Computed values

DFT-LDA gives antifluorite K₂Te (sheared by +5.4% between the [001] and [110] axes) a computed electronic band gap of 1.8 eV.